DFT results

Si0.5Ge0.5(100)-(2×1), with one F on each dimer atom, etch step (*Ge)(*Si)GeF2 + HF(g) → (*Ge)GeF3 + *SiH (HF breaking the Ge-Si back bond; once the site has reacted with 1 F2), at the Ge that starts bonded to F at 1.72, F at 1.78, Si at 2.40 and Ge at 2.43 Å, whose 2.40 Å bond breaks, 1.22 nm² cell
functional: HSE06-D3(BJ)//r2SCAN+rVV10
remark: its k-points omit Γ, so the gap may be too wide; one random arrangement of the alloy
calculated gap between the highest occupied and lowest unoccupied levels of the thin slab before reaction, including surface states: 1.91 eV
vacuum-aligned HOMO level of the starting slab: -7.36 eV
slab LUMO energy vs. vacuum before the reaction step: -5.45 eV
calculated band gap of the thin slab at the transition state, including surface states: 1.67 eV
calculated post-reaction thin-slab bandgap (products adsorbed, surface states included): 2.04 eV

H_i in a-In-Nb-O (In:Nb = 5:1), site-averaged, E_F at the CBM, relative to ½H2
functional: HSE06
remark: a learned potential made the glass; not checked against measurements; single trapped electrons weren't searched, and may be lower in hybrids; some of its traps are shallow in r2SCAN, and may ionise in a larger cell
defect formation energy E^f[X^q] for q = -1: 0.34 eV

La-on-Hf substitutional defect near the amorphous HfO2/amorphous InGaZn4O7 heterointerface, 5-coordinated site (all O) in amorphous HfO2, 0.8 Å away from interface 1
functional: HSE06
remark: one site in one model; a metastable level; this method missed its lab check; includes rebonding
ε_vert(0→-1) − E_VBM(a-InGaZn4O7): 3.00 eV
lattice relaxation energy following the vertical 0 → -1 transition: 1.85 eV
mass-weighted distortion ΔQ (0/-1): 14.7 amu^½ Å

an extra Ni atom in amorphous SiO2 of low density, charge 0, mean over cells' lowest sites
functional: r²SCAN
remark: not checked against measurements; the glass is a bond-switching model
dissolution energy relative to bulk Ni: 3.13 eV
solution energy (atomic Ni reference): -1.46 eV

individual platinum atom adsorbed on the (110) surface of tantalum under an equibiaxial compressive strain of 1.5%
functional: transition-state theory on RPBE with r2SCAN+rVV10's prefactor
remark: not checked against measurements
Γ_hop per path in the easiest direction at 25 °C: 87 s⁻¹
Γ_hop per path in the easiest direction at 100 °C: 9400 s⁻¹
Γ_hop per path in the easiest direction at 250 °C: 1.9e+06 s⁻¹
Γ_hop per path in the easiest direction at 400 °C: 3.7e+07 s⁻¹

C-type Y2O3, Co_Y center, charge -2, spin 1, on the Y site with 6 O at a mean 2.28 Å, about C1 symmetry, nucleus: Y with 6 O at 2.23 to 2.36 Å, 3.27 Å from the atom with the most spin
functional: PBEsol on HSE06 geometries
remark: hardly checked against measurements for such a metal; the isotropic part lacks core polarization
⁸⁹Y isotropic hyperfine coupling constant: 2.31 MHz
⁸⁹Y dipolar hyperfine coupling constant T (A∥ = A_iso + 2T): 0.21 MHz

the reaction SiF* + H* → HF* + Si* on Ir(100)
functional: harmonic transition-state theory on r2SCAN+rVV10//rev-vdW-DF2
remark: the same calculation in rev-vdW-DF2 missed its lab check on barriers
log₁₀(k_1/s⁻¹), forward step, per site with θ = 1 for each adsorbed reactant, T = 200 °C: -13.5
log₁₀(k_1/s⁻¹), forward step, per site with θ = 1 for each adsorbed reactant, T = 300 °C: -8.8
log₁₀(k_1/s⁻¹), forward step, per site with θ = 1 for each adsorbed reactant, T = 400 °C: -5.5
log10 of the backward rate constant in site⁻¹ s⁻¹ at 300 °C and unit coverages: 10.2

4H-SiC in P6_3mc, hexagonal, nearest-neighbor F_i–Si_C pair, at the h site of C, total magnetic moment 1 μ_B for q = 0 and 0 μ_B for q = -1
functional: HISS + one-dimensional multiphonon theory with HSE06 coupling
remark: one charge is never the lowest (negative U); from an extrapolated curve; other routes probably dominate; such values missed their lab check badly, and real capture can be far faster
direct nonradiative multiphonon hole capture cross section at T = 300 K, initial charge state -1: 3.2e-15 cm²

uncovered Pd(111) surface, reaction NH3 → NH2* + H* (dissociative adsorption), lateral cell area of 1.05 nm²
functional: rev-vdW-DF2//r2SCAN+rVV10
remark: r2SCAN+rVV10 missed its lab check on barriers; its electronic state is in doubt
E_a (relative to the adsorbed state): 1.50 eV
transition-state energy relative to the separated reactants: 0.52 eV
activation energy for the back reaction: 1.10 eV

WC in P-6m2, Pt migration by the vacancy mechanism, on C's site, paired with a vacancy of C
functional: RPBE on r2SCAN geometries
remark: the same calculation in r2SCAN missed its lab check; an upper bound
activation energy of diffusion at a fixed vacancy concentration: 2.73 eV

interstitial C at the coincidence interface of RhAl(110) with O-terminated α-quartz SiO2(0001), one solute atom per 1.25 nm², matched at 10:6 surface cells, rotated by 0°, SiO2 strained by 0.9% and -1.1%
functional: RPBE
remark: the same calculation in r2SCAN missed its lab check; an idealized interface, with no sites tried inside the SiO2; the partner has distorted; the conductor would break within itself first; the fracture surfaces are metastable; the bare oxygen-rich face may have a lower form
Rice-Wang change in work of separation per solute atom, solute on the RhAl fracture surface (negative if embrittling): 0.12 eV

Cl adatom on (CH3)3CN-precovered (2.4 per nm²), Si-terminated tetragonal MoSi2(112), lateral cell area: 1.65 nm²
functional: optB88-vdW//rev-vdW-DF2
remark: the same calculation in rev-vdW-DF2 missed its lab check on clean surfaces
adsorption energy, with more negative values meaning stronger binding: -3.76 eV

Cl2 adsorbed on bare Ni(111), coverage 1.20 per nm², reacted: split into 2 × Cl (on Ni), 1 Cl-Cl bond opened
functional: rev-vdW-DF2
shortest Cl_ads–Ni_surf bond distance: 2.27 Å

wurtzite AlN with Mg on 8.33% of the cation sites and Hf on 8.33% of the cation sites, (0001) film at +3% biaxial strain, one quasi-random Al40Mg4Hf4N48 cell, uniform polarization reversal through the layered hexagonal structure
functional: HSE06 on r2SCAN+rVV10 geometries
remark: not checked against measurements
barrier height for polarization switching: 135.3 meV per formula unit

Si(001)-(2×1) with all other surface sites capped by H, reaction PH2C(CH3)3(g) → PH2* + C(CH3)3* (dissociative adsorption) at the two atoms of one dimer (bare Si and bare Si), lateral cell area of 2.36 nm²
functional: r2SCAN+rVV10
zero-point energy correction to the adsorption energy before reaction: 0.05 eV
ΔZPE of reaction (separated reactants → product): 0.00 eV

In-Ga-Zn oxide (amorphous, 3:2:1 metal atomic ratio), O atom (bonded to 1 In and 2 Ga; 2.64 Å from the defect) at an O vacancy holding one H (charge +1; as H on metal; the missing O was bonded to 1 In, 2 Ga and 1 Zn; nearest metals Ga at 1.8 Å, In at 2.0 Å, Ga at 2.6 Å, Zn at 3.1 Å and Ga at 3.2 Å)
functional: LAK on r2SCAN geometries
remark: such values missed their lab check; a learned potential made the glass
¹⁷O quadrupolar coupling constant C_Q: 3.75 MHz